Simulation summary

Formula	Space group	System	Method	Remark	Result
β-Si3N4(0001) with 6.0 OH and 6.0 NH per nm²	-	reaction O-H* + Mo(C6H6)2 → O-Mo(C6H6)(C6H6·H)*, 1.50 nm² cell	rev-vdW-DF2//r²SCAN+rVV10	r2SCAN+rVV10 missed its lab check on barriers; a lower path may exist; the slab has a lower form	activation barrier (from the adsorbed state) 1.46 eV
180° DW on (101̄0) in wurtzite-type AgI	-	IDB* zigzag inversion domain boundary, -3% biaxial strain perpendicular to the c axis	DFT (PBEsol)	not checked against measurements; sensitive to the k-mesh; a lower form on the path isn't counted	wall energy -46.7 mJ/m²
H₂O adsorbed on the Si-terminated CoSi₂(111) surface	-	-	optB88-vdW//rev-vdW-DF2	the same calculation in rev-vdW-DF2 missed its lab check	adsorption energy (negative if bound) -0.32 eV
Zr-doped wurtzite Al₀.₇₅Sc₀.₂₅N with Zr on 6.25% of cation sites and charge-compensating vacancies on 2.08% of cation sites	-	film orientation (0001), +1% biaxial strain, Al₃₂Sc₁₂Zr₃N₄₈ simulation cell, one quasi-random structure	DFT (PBEsol)	the same calculation in r2SCAN+rVV10 missed its lab check	optical permittivity perpendicular to c 5.51; optical permittivity along c 5.91
clean Cu(111)	-	reaction HBpin → C6H12BO2* + H* (by C-H scission; HBpin = pinacolborane), in-plane cell area 0.88 nm²	optB88-vdW//r²SCAN+rVV10	not checked against measurements	reaction energy (from the separated reactants to the adsorbed products) 0.33 eV
InGaZnO₄ in a low-density amorphous state at 5.53 g/cm³	-	In atom (neighbours O at 2.09, 2.13, 2.18, 2.21, 2.26 and 2.34 Å; nearest metal Zn at 2.93 Å; 5.14 Å from the defect) at an O vacancy (charge +1; the missing O was bonded to 2 In and 1 Ga; nearest metals Ga at 1.3 Å, In at 1.9 Å, In at 2.7 Å, Ga at 3.3 Å and Zn at 3.6 Å)	HSE06 on r²SCAN geometries	a learned potential made the glass; this form is never the stable one in HSE06	net s spin on the atom (in its PAW sphere) 0.002 electrons; net p spin on the atom (in its PAW sphere) 0.001 electrons; net d spin on the atom (in its PAW sphere) 0.001 electrons
aqueous oxidation of the Ge-H bond of GeH(GeH3)2-H (a cluster model of germanium) by peracetic acid with HF	-	3 more explicit waters, c(etchant) = 1 mol/L, etchant preassembled, oxidation in one step	ωB97M-V/SMD//B3LYP-D4	this method missed its lab check; B3LYP-D4 and ωB97M-V disagree, so the saddle may be misplaced; probably too high, as this functional overestimates saddles with a long O-O bond; ωB97M-V's barriers for Ge and SiGe are far above those from measured etch rates	Gibbs energy barrier at 25 °C (largest rise from the reactants or any minimum reached first) 123.4 kJ/mol; log10 of the Eyring rate per bond in s⁻¹ (25 °C, 1 mol/L of preassociated etchant) -8.8
glassy HfOF₂	-	1.39 nm² slab cell	HSE06-D3(BJ)//r²SCAN+rVV10	one site of one small amorphous model	highest occupied level of the slab (relative to vacuum) -9.80 eV; lowest unoccupied level of the slab (relative to vacuum) -3.26 eV
Ga₂O₃ in the amorphous phase	-	O atom (bonded to 3 Ga; 3.24 Å from the defect) at interstitial H (charge +1; as a hydroxyl; nearest metals Ga at 2.3 Å, Ga at 2.4 Å, Ga at 2.4 Å, Ga at 2.8 Å and Ga at 3.0 Å)	HSE06 on r²SCAN geometries	such values missed their lab check; a learned potential made the glass	quadrupole coupling C_Q of ¹⁷O 6.12 MHz
Hf(NMe2)4 adsorbed on amorphous HfO2 with 6.7 OH per nm²	-	coverage 0.84 per nm², reacted: HfC8H25N4 (with H from the surface, on Hf and O)	HSE06-D3//r²SCAN+rVV10	not checked against measurements; one small patch, and a learned potential made the glass; other products may be lower	reactive adsorption energy from the gas (negative if exothermic) -3.05 eV
a-SiO₂ terminated by OH at an areal density of 4.1 nm⁻²	-	band of the Si-O stretch of OH bonded to Si (mixed with the motion of the slab's own bonds; Si-O stretch of O bonded to Hf and Si; one mode per cell) at the reacting site before the step O-H* + (O)2HfCl2* → (O)3HfCl* + HCl (earlier: HfCl4 binds at O-H and loses Cl as HCl, then the grafted group loses Cl as HCl to another O-H), 1.5 nm² per periodic cell	r²SCAN+rVV10	such values missed their lab check in r2SCAN+rVV10; one small patch, and a learned potential made the glass	harmonic wavenumber 1004 cm-1; harmonic wavenumber with D in place of H 985 cm-1
w-GaN:Y with Y at 16.7% of cation sites	-	zero pressure, one Ga₄₀Y₈N₄₈ SQS, single-domain state	r²SCAN+rVV10	not checked against measurements	piezoelectric constant e33 1.36 C/m²; piezoelectric constant e31 -0.59 C/m²; piezoelectric constant e15 -0.36 C/m²; piezoelectric constant e31,f of a clamped film -1.14 C/m²
F/a-Al₂O₃ at 7.2 F atoms nm⁻²	-	-	r²SCAN on r²SCAN+rVV10 geometries	one small patch, and a learned potential made the glass; the surface is metastable, as it has a lower form	electronic dielectric constant (in the middle of a thin slab, along its normal) 2.7
H₂* → 2 H* on the Si-terminated (112) surface of tetragonal MoSi₂ with 9.7 preadsorbed H atoms per nm²	-	slab cell with a surface area of 1.24 nm²	harmonic transition-state theory on rev-vdW-DF2	this method missed its lab check on clean surfaces' barriers; the barrier may be too high, as the path starts above the reactants' lowest state; the surface itself rearranges; the layer rearranges into a higher form than its reference, and a lower one may exist; DFT didn't follow the whole path	log10 of the forward rate constant in s⁻¹ (200 °C) -4.0; log10 of the forward rate constant in s⁻¹ (300 °C) -1.5; log10 of the forward rate constant in s⁻¹ (400 °C) 0.2; log10 of the reaction probability per collision from the gas (300 °C, if the layer doesn't block it) -12.9
SiH2OCH(CH2N(CH3)2)(CH3) adsorbed on Si-terminated NiSi2(111)	-	-	rev-vdW-DF2	-	Si-H bond length within the adsorbate 1.50 Å
Mo(110), with half a layer of O in threefold hollows (2×1)	-	surface Mo atom (bonded to O and 10 Mo, and to O of the adsorbate; 1.1 Å below the adsorbate-free surface's top heavy atom; one of 2 alike) beside intact adsorbed MoO2Cl2, coverage 0.89 per nm²	r²SCAN+rVV10	partly dissociated, with a bond stretched by over 18%	bond length Mo-O 2.07 Å; shortest bond length Mo-Mo 2.59 Å; longest bond length Mo-Mo 3.28 Å; bond length Mo-O (to the adsorbate) 2.20 Å
NH* dissociation to H* and N* on the Al/Sc-terminated Al₃Sc(111) surface	-	-	RPBE//rev-vdW-DF2	-	activation barrier from the adsorbed reactant 1.78 eV
amorphous In-Ga-O with In:Ga = 1:1	-	interstitial H (charge 0; as H on metal; nearest metals Ga at 1.9 Å, Ga at 2.5 Å, In at 2.7 Å, Ga at 2.7 Å and In at 2.7 Å)	DFT (r2SCAN)	not checked against measurements; a learned potential made the glass; this form is never the stable one in HSE06	standard deviation of the whole ESR pattern from In, Ga and H hyperfine splittings 25.2 mT; standard deviation of the whole ESR pattern from In, Ga and H hyperfine splittings (without the nucleus that adds most) 14.9 mT; participation ratio of the spin (as a share of a cell of about 180 atoms) 0.023
amorphous In2O3	-	O atom (bonded to 4 In; 3.03 Å from the defect) at an O vacancy (charge +2; the missing O was bonded to 3 In; nearest metals In at 2.4 Å, In at 2.6 Å, In at 2.8 Å, In at 3.8 Å and In at 3.9 Å)	DFT (r2SCAN)	not checked against measurements; a learned potential made the glass; without the cell's charged background, about 0.2 eV higher per unit of positive charge; with the core hole its sign may differ	initial-state O 1s binding-energy shift (relative to its element's mean in the defect-free film) 0.66 eV; initial-state O 1s binding-energy shift (relative to the same atom without the defect) 0.41 eV
amorphous In-Ga-Zn oxide (In:Ga:Zn = 2:3:1)	-	O atom (bonded to 2 In and 1 Zn; 2.83 Å from the defect) at interstitial H (charge -1; as H on metal; nearest metals In at 1.8 Å, In at 2.1 Å, Ga at 2.9 Å, In at 3.0 Å and Ga at 3.4 Å)	HSE06 on r²SCAN geometries	such values missed their lab check; a learned potential made the glass; usually not the lowest form at this charge	quadrupole coupling C_Q of ¹⁷O 5.42 MHz
EtI adsorbed on Si(100)-(2×1), with one OH and one H on each dimer, and every OH on the same side of the row	-	coverage 0.85 per nm², intact	r²SCAN+rVV10	-	deformation energy of the surface 0.06 eV; deformation energy of the adsorbate 0.00 eV; interaction energy of the deformed adsorbate and surface -0.50 eV; nonlocal dispersion term of the adsorption energy -0.24 eV
the aqueous cleavage of the Si-Si bond of Si(AsH2)(SiH3)(OH)-SiH3 (a cluster model of silicon with arsenic) by F⁻	-	3 further explicit waters, etchant at 1 mol/L, associative path	r²SCAN-D4/SMD//B3LYP-D4	this method missed its lab check	Gibbs energy of the reactant complex relative to the separated reactants (25 °C) 16.7 kJ/mol; Gibbs energy of the first transition state relative to the separated reactants (Si-F forms, 25 °C) 39.1 kJ/mol; Gibbs energy of the intermediate relative to the separated reactants (adduct, 25 °C) 27.3 kJ/mol; Gibbs energy of the second transition state relative to the separated reactants (Si-Si breaks and H transfer, 25 °C) 71.9 kJ/mol; Gibbs energy of the product complex relative to the separated reactants (25 °C) -58.3 kJ/mol
4H-SiC(0001), with one H on each top Si atom, after adsorbing 4.1 HCl per nm²	-	0.98 nm² slab cell	HSE06//r²SCAN+rVV10	a rebuilt layer, which a real surface needn't reach; on the hexagonally stacked one of this polytype's two terraces; r2SCAN+rVV10 missed its lab check on level shifts	shift of the vacuum level from the unmodified surface (against the potential deep in the slab) 0.52 eV
interstitial H in amorphous Ga-Zn oxide (Ga:Zn = 1:1)	-	Fermi level at the conduction band minimum, against ½H2	DD-PBE0	a learned potential made the glass; not checked against measurements; some of its traps are shallow in r2SCAN, and may ionise in a larger cell	standard deviation over sites of the formation energy (charge -1) 0.32 eV
gas-phase dissociative electron attachment e⁻ + SiMe(OEt)2 → SiMe(OEt) + OEt⁻	-	-	B2GP-PLYP-D3(BJ)//ωB97X-D3(BJ)	not checked against measurements	thermochemical threshold energy at 0 K 1.77 eV
Mg₂Cu	Fddd	relaxed using the r2SCAN functional, a the shortest axis and c the longest	LAK	-	mean Fermi velocity 9.32 ×10⁵ m/s
thermal atomic layer deposition of Ir on Ir(111) from IrCl(CO)₃ and H₂O₂, with IrCl(CO)₃ dosed first	-	doses: 10 Pa for 2 s then 100 Pa for 10 s, with 5 s purges	a mean-field microkinetic model on rev-vdW-DF2 (worse than guessing on published processes)	this model missed its lab check; the model has no sink for the precursor's carbon, so any that stays limits growth; no sign that the precursor is stable; the film may be impure; by-products leave only because the model's crowding weakens their binding; near this end, may be a numerical spike; near this end, a gap in growth may be false, as a full layer can jam in the model	highest temperature of the ALD window (scanned from 50 to 400 °C) 225 °C
gaseous GaCp	-	name: (cyclopentadienyl)gallium	ωB97M-V without VV10//ωB97X-D3(BJ)	not checked against measurements	mean static electronic polarizability 12.9 Å³
rutile TiO2 with 1 Sr for Ti and 1 O vacancy in 8 formula units	-	lowest arrangement found, stress-free, space group Cm	DFT (PBEsol)	not checked against measurements	lowest zone-center optical phonon (23-atom cell, no LO-TO splitting) 23 cm-1; highest zone-center optical phonon (23-atom cell, no LO-TO splitting) 859 cm-1
one Pt atom on free-standing graphene with a single C vacancy	-	-	RPBE on r²SCAN+rVV10 geometries	the same calculation in r2SCAN+rVV10 missed its lab check	binding energy (at its deepest site, against the free atom, positive if bound) 6.43 eV; energy relative to the free atom (at the transition state for passing through) -3.08 eV; energy relative to an adatom on the pristine sheet (at its deepest site) -5.34 eV; energy relative to an adatom on the pristine sheet (at the transition state for passing through) -1.99 eV
gas-phase reaction between MoO₂I₂ and SiH₂ yielding the insertion product MoO₂(SiH₂I)I	-	-	PW6B95-D3(BJ) on a saddle from the learned potential OrbMol-v2	not checked against measurements; DFT didn't confirm this saddle	transition-state electronic energy relative to the separated reactants (singlet path, step 2 of 2) -193.1 kJ/mol
S dopant on the N sublattice at the (101̄0)-plane 180° domain wall in wurtzite AlN	-	zigzag inversion domain wall IDB*, defect charge +1, one defect in every 93 Å² of wall plane	r²SCAN+rVV10	not checked against measurements; a deeper place may be missing; uncorrected for its images' field, which can attract the wall	binding energy to the wall (positive if they attract) 0.079 eV